Simulation summary

We ran Boltzmann equation in r2SCAN+rVV10, with Se's mass set to 32 on Y2SnSe (I41/amd) (temperature: 300, mass of: Se, mass: 32.0) (remark: without scattering by electrons; metallic, and in good metals electrons carry most of the heat; the lattice part leaves out scattering by electrons, so may be too high) and found that its orientation-averaged phonon thermal conductivity at 300 K from the Boltzmann transport equation using r²SCAN and a modified mass for one element is 13.12 W/mK, its largest principal value of the r2SCAN BTE lattice thermal conductivity tensor at 300 K with the mass of one element artificially altered is 14.98 W/mK, its smallest principal component of the lattice thermal conductivity tensor at 300 K from the Boltzmann transport equation with r²SCAN and a modified mass for one element is 9.41 W/mK, its κ_L,max/κ_L,min at 300 K (r²SCAN, BTE, mass of one element modified) is 1.59, its direction-averaged κ_L at 300 K without isotope scattering (r2SCAN phonon BTE, modified atomic mass for one element) is 13.47 W/mK and its κ_ph,a (300 K, r2SCAN BTE, modified mass for one atomic species) is 14.98 W/mK.
When ZnAl2GeN4 (Pmn21) (temperature: 300, mass of: Al, mass: 69.0) is calculated with Boltzmann equation in r2SCAN, with Al's mass set to 69, the orientation-averaged phonon thermal conductivity at 300 K from the Boltzmann transport equation using r²SCAN and a modified mass for one element is 95.00 W/mK, the largest principal value of the r2SCAN BTE lattice thermal conductivity tensor at 300 K with the mass of one element artificially altered is 101.88 W/mK, the smallest principal component of the lattice thermal conductivity tensor at 300 K from the Boltzmann transport equation with r²SCAN and a modified mass for one element is 91.34 W/mK, the κ_L,max/κ_L,min at 300 K (r²SCAN, BTE, mass of one element modified) is 1.12, the direction-averaged κ_L at 300 K without isotope scattering (r2SCAN phonon BTE, modified atomic mass for one element) is 101.97 W/mK and the mean phonon Γ/ω at 300 K (r2SCAN BTE, atomic mass of one species altered) is 0.44 %.
When HgCd2S3 (Cc) (temperature: 300, mass of: Hg, mass: 112.4) is calculated with Boltzmann equation in r2SCAN+rVV10, with Hg's mass set to 112.4, the orientation-averaged phonon thermal conductivity at 300 K from the Boltzmann transport equation using r²SCAN and a modified mass for one element is 1.50 W/mK, the largest principal value of the r2SCAN BTE lattice thermal conductivity tensor at 300 K with the mass of one element artificially altered is 1.59 W/mK, the smallest principal component of the lattice thermal conductivity tensor at 300 K from the Boltzmann transport equation with r²SCAN and a modified mass for one element is 1.36 W/mK, the κ_L,max/κ_L,min at 300 K (r²SCAN, BTE, mass of one element modified) is 1.17, the direction-averaged κ_L at 300 K without isotope scattering (r2SCAN phonon BTE, modified atomic mass for one element) is 1.51 W/mK and the mean phonon Γ/ω at 300 K (r2SCAN BTE, atomic mass of one species altered) is 3.30 %.
We ran Boltzmann equation in r2SCAN, with As's mass set to 31 on Zn2Ge2AsP3 (C2) (temperature: 300, mass of: As, mass: 31.0) and found that its orientation-averaged phonon thermal conductivity at 300 K from the Boltzmann transport equation using r²SCAN and a modified mass for one element is 37.14 W/mK, its largest principal value of the r2SCAN BTE lattice thermal conductivity tensor at 300 K with the mass of one element artificially altered is 39.07 W/mK, its smallest principal component of the lattice thermal conductivity tensor at 300 K from the Boltzmann transport equation with r²SCAN and a modified mass for one element is 34.58 W/mK, its κ_L,max/κ_L,min at 300 K (r²SCAN, BTE, mass of one element modified) is 1.13, its direction-averaged κ_L at 300 K without isotope scattering (r2SCAN phonon BTE, modified atomic mass for one element) is 40.28 W/mK and its mean phonon Γ/ω at 300 K (r2SCAN BTE, atomic mass of one species altered) is 0.70 %.
When ordered Sr0.75Ca0.25O (Imm2) (temperature: 300, mass of: Sr, mass: 24.3) is calculated with Boltzmann equation in r2SCAN, with Sr's mass set to 24.3, the orientation-averaged phonon thermal conductivity at 300 K from the Boltzmann transport equation using r²SCAN and a modified mass for one element is 18.47 W/mK, the largest principal value of the r2SCAN BTE lattice thermal conductivity tensor at 300 K with the mass of one element artificially altered is 25.00 W/mK, the smallest principal component of the lattice thermal conductivity tensor at 300 K from the Boltzmann transport equation with r²SCAN and a modified mass for one element is 14.61 W/mK, the κ_L,max/κ_L,min at 300 K (r²SCAN, BTE, mass of one element modified) is 1.71, the direction-averaged κ_L at 300 K without isotope scattering (r2SCAN phonon BTE, modified atomic mass for one element) is 18.59 W/mK and the mean phonon Γ/ω at 300 K (r2SCAN BTE, atomic mass of one species altered) is 1.50 %.
We ran Boltzmann equation in r2SCAN, with Ga's mass set to 52 on Ga3BO6 (Pnma) (temperature: 300, mass of: Ga, mass: 52.0) and found that its orientation-averaged phonon thermal conductivity at 300 K from the Boltzmann transport equation using r²SCAN and a modified mass for one element is 5.51 W/mK, its largest principal value of the r2SCAN BTE lattice thermal conductivity tensor at 300 K with the mass of one element artificially altered is 6.28 W/mK, its smallest principal component of the lattice thermal conductivity tensor at 300 K from the Boltzmann transport equation with r²SCAN and a modified mass for one element is 4.74 W/mK, its κ_L,max/κ_L,min at 300 K (r²SCAN, BTE, mass of one element modified) is 1.32, its direction-averaged κ_L at 300 K without isotope scattering (r2SCAN phonon BTE, modified atomic mass for one element) is 5.59 W/mK and its mean phonon Γ/ω at 300 K (r2SCAN BTE, atomic mass of one species altered) is 1.94 %.
We ran Boltzmann equation in r2SCAN+rVV10, with Zn's mass set to 24.3 on Mg2ZnS3 (Cc) (temperature: 300, mass of: Zn, mass: 24.3) and found that its orientation-averaged phonon thermal conductivity at 300 K from the Boltzmann transport equation using r²SCAN and a modified mass for one element is 27.97 W/mK, its largest principal value of the r2SCAN BTE lattice thermal conductivity tensor at 300 K with the mass of one element artificially altered is 29.75 W/mK, its smallest principal component of the lattice thermal conductivity tensor at 300 K from the Boltzmann transport equation with r²SCAN and a modified mass for one element is 26.20 W/mK, its κ_L,max/κ_L,min at 300 K (r²SCAN, BTE, mass of one element modified) is 1.14, its direction-averaged κ_L at 300 K without isotope scattering (r2SCAN phonon BTE, modified atomic mass for one element) is 29.12 W/mK and its mean phonon Γ/ω at 300 K (r2SCAN BTE, atomic mass of one species altered) is 0.69 %.
When YWN2 (P-1) (temperature: 300, grain: 20, mass of: N, mass: 56.0) is calculated with Boltzmann equation in r2SCAN, with N's mass set to 56 (remark: without scattering by electrons), the orientation-averaged phonon thermal conductivity at 300 K from the Boltzmann transport equation using r²SCAN and a modified mass for one element is 8.09 W/mK, the largest principal value of the r2SCAN BTE lattice thermal conductivity tensor at 300 K with the mass of one element artificially altered is 8.61 W/mK, the smallest principal component of the lattice thermal conductivity tensor at 300 K from the Boltzmann transport equation with r²SCAN and a modified mass for one element is 7.21 W/mK, the κ_L,max/κ_L,min at 300 K (r²SCAN, BTE, mass of one element modified) is 1.19, the direction-averaged κ_L at 300 K without isotope scattering (r2SCAN phonon BTE, modified atomic mass for one element) is 8.12 W/mK and the κ_ph,a (300 K, r2SCAN BTE, modified mass for one atomic species) is 8.60 W/mK.
We ran Boltzmann equation in r2SCAN, with Sr's mass set to 10 on SrSiTeO6 (P312) (temperature: 300, mass of: Sr, mass: 10.0) and found that its orientation-averaged phonon thermal conductivity at 300 K from the Boltzmann transport equation using r²SCAN and a modified mass for one element is 17.05 W/mK, its largest principal value of the r2SCAN BTE lattice thermal conductivity tensor at 300 K with the mass of one element artificially altered is 21.98 W/mK, its smallest principal component of the lattice thermal conductivity tensor at 300 K from the Boltzmann transport equation with r²SCAN and a modified mass for one element is 7.19 W/mK, its κ_L,max/κ_L,min at 300 K (r²SCAN, BTE, mass of one element modified) is 3.06, its direction-averaged κ_L at 300 K without isotope scattering (r2SCAN phonon BTE, modified atomic mass for one element) is 17.39 W/mK and its mean phonon Γ/ω at 300 K (r2SCAN BTE, atomic mass of one species altered) is 1.09 %.
We ran Boltzmann equation in r2SCAN+rVV10, with As's mass set to 127.6 on CuGa2AsTe2 (I-4m2) (temperature: 300, mass of: As, mass: 127.6) and found that its orientation-averaged phonon thermal conductivity at 300 K from the Boltzmann transport equation using r²SCAN and a modified mass for one element is 16.54 W/mK, its largest principal value of the r2SCAN BTE lattice thermal conductivity tensor at 300 K with the mass of one element artificially altered is 18.71 W/mK, its smallest principal component of the lattice thermal conductivity tensor at 300 K from the Boltzmann transport equation with r²SCAN and a modified mass for one element is 12.21 W/mK, its κ_L,max/κ_L,min at 300 K (r²SCAN, BTE, mass of one element modified) is 1.53, its direction-averaged κ_L at 300 K without isotope scattering (r2SCAN phonon BTE, modified atomic mass for one element) is 16.94 W/mK and its mean phonon Γ/ω at 300 K (r2SCAN BTE, atomic mass of one species altered) is 0.79 %.
When MgHgSn2P4 (I-4) (temperature: 300, mass of: Hg, mass: 24.3) is calculated with Boltzmann equation in r2SCAN+rVV10, with Hg's mass set to 24.3, the orientation-averaged phonon thermal conductivity at 300 K from the Boltzmann transport equation using r²SCAN and a modified mass for one element is 11.17 W/mK, the largest principal value of the r2SCAN BTE lattice thermal conductivity tensor at 300 K with the mass of one element artificially altered is 11.33 W/mK, the smallest principal component of the lattice thermal conductivity tensor at 300 K from the Boltzmann transport equation with r²SCAN and a modified mass for one element is 11.10 W/mK, the κ_L,max/κ_L,min at 300 K (r²SCAN, BTE, mass of one element modified) is 1.02, the direction-averaged κ_L at 300 K without isotope scattering (r2SCAN phonon BTE, modified atomic mass for one element) is 11.55 W/mK and the mean phonon Γ/ω at 300 K (r2SCAN BTE, atomic mass of one species altered) is 1.51 %.
We ran Boltzmann equation in r2SCAN+rVV10, with Hf's mass set to 72.6 on 1T-HfS2 (temperature: 300, mass of: Hf, mass: 72.6) and found that its orientation-averaged phonon thermal conductivity at 300 K from the Boltzmann transport equation using r²SCAN and a modified mass for one element is 17.12 W/mK, its largest principal value of the r2SCAN BTE lattice thermal conductivity tensor at 300 K with the mass of one element artificially altered is 23.77 W/mK, its smallest principal component of the lattice thermal conductivity tensor at 300 K from the Boltzmann transport equation with r²SCAN and a modified mass for one element is 3.81 W/mK, its κ_L,max/κ_L,min at 300 K (r²SCAN, BTE, mass of one element modified) is 6.24, its direction-averaged κ_L at 300 K without isotope scattering (r2SCAN phonon BTE, modified atomic mass for one element) is 17.20 W/mK and its mean phonon Γ/ω at 300 K (r2SCAN BTE, atomic mass of one species altered) is 2.14 %.